Calculated properties

LiTi2V2O6 (space group C2/m) by HSE06 -> calculated band gap 1.68 eV
hexagonal Li2NiN (lithium nickel nitride) (space group P6/mmm) by PBE -> calculated band gap 0.00 eV
HfNi3Be2 (space group Imma) by r2SCAN -> calculated band gap 0.00 eV
Tl2HfI6 (space group P21/c) by r2SCAN+rVV10 -> calculated band gap 2.21 eV